DFT results

Formula; Symmetry; Case; Theory; Remark; Result
WTiP2; P-3m1, No. 164; Mo(W) center, site fraction 1/9; r²SCAN; -; "lattice constant a 3.237 Å; lattice constant c 6.495 Å; mean distance from the doped site to its 6 nearest neighbours 2.471 Å; change in volume per atom 0.035 %"
Bi8Ag3CuPt4; P-3m1, No. 164; -; PBEsol; -; volume 23.4 Å³ per atom
KGeTaS5; P-1, No. 2; Zr(Ta) center, site fraction 1/6; HSE06; doubtful: it includes the strain energy of another functional's geometry; substitution energy -0.13 eV
cubic GaMo4S8; -; W(Mo) center, doped with 25% tungsten; PBEsol; doubtful: the smearing may have much effect on the result; "spin polarisation near the Fermi level -4.17 %; net spin moment of the cell 0.427 μB; largest spin moment on one atom 0.077 μB"
CrB-type vanadium monoboride(100); -; 6.0 Å thick film; r²SCAN; -; density of states within about 0.2 eV of the Fermi level 0.770 states/eV per atom
In2CuLiSe4; I-42m, No. 121; V(In)^{×} center, 32-atom cell, chemical potentials of the pure elements; r2SCAN+rVV10; -; defect formation energy 3.95 eV
RuNb5; P4/mmm, No. 123; -; r2SCAN+D3(BJ); -; density of states within about 0.2 eV of the Fermi level 0.713 states/eV per atom
Pt4Rh4Mo(110); I4/mmm, No. 139; 11.5 Å thick film; r²SCAN; -; "mean distance to the nearest neighbour 2.643 Å; distance between the film's outermost nuclei 9.627 Å; shortest distance between two atoms 2.556 Å"
gamma-silicon nitride; Fd-3m, No. 227; Nb(Si) center (6-fold site), doped with 16.7% niobium; MVS; -; "net spin moment of the cell 0.987 μB; largest spin moment on one atom 0.709 μB"
Pt2YSi(100); Pnma, No. 62; 7.3 Å thick film; HSE06; -; density of states within about 0.2 eV of the Fermi level 0.550 states/eV per atom
SrAsH; P21/m; (110) surface, 6.3 Å film; r²SCAN; -; ionization potential 3.86 eV
CaLiAs(001); Pnma, No. 62; 3.9 Å thick film; HSE06; -; electron affinity 1.63 eV
Cs4HF3; Pm-3m; O substituting for F, 1 in 12; LDA; doubtful: the moment doesn't fit the electron count, so bands are partly filled on this k-mesh; "calculated widest gap near the Fermi level 2.814 eV; calculated gap between filled and empty levels 0.000 eV"
Zn4SiGe3As8; C2, No. 5; -; SevenNet-l3i5 (machine-learned potential); -; bulk modulus 58 GPa
NbTi2N3; Immm, No. 71; W(Ti) center, 10% W doping, -2% biaxial strain in the (010) plane; LDA; -; density of states within about 0.4 eV of the Fermi level 0.383 states/eV per atom
Ni3CoFe2(010); Cmmm, No. 65; 15.7 Å thick film; HSE06; -; calculated band gap 0.00 eV
RuWV4(100); Cmmm, No. 65; 10.5 Å thick film; r2SCAN+SOC; -; density of states within about 0.2 eV of the Fermi level 0.837 states/eV per atom
Ag7Au3; C2/m, No. 12; -; MACE-MPA-0 (machine-learned potential); without LO-TO splitting; top optical phonon 143 cm⁻¹
CoSBr; C2/m, No. 12; -; LDA; -; volume 17.8 Å³ per atom
SnGe4Se2Te3(11-20); R3m, No. 160; 8.3 Å thick film; HSE12; -; electron affinity 3.88 eV
PbSn3Ni8Yb4; P4/mmm, No. 123; -; r²SCAN; doubtful; "lattice constant a 6.437 Å; lattice constant c 6.594 Å"
MgSc6Cu5; Cmmm; neutral Sc-on-Cu antisite (site 3 of 3), 36-atom cell, from the pure elements; HSE06; doubtful: it includes the strain energy of another functional's geometry; defect formation energy 1.95 eV
Pd5CoFe6(001); Immm, No. 71; 5.6 Å thick film; PBEsol; -; "density of states within about 0.2 eV of the Fermi level 0.933 states/eV per atom; spin polarisation near the Fermi level -65.38 %; largest spin moment on one atom 3.095 μB"
Al2S2Se; I4_1md, No. 109; -; PBEsol; -; mean electron mass 0.35 electron masses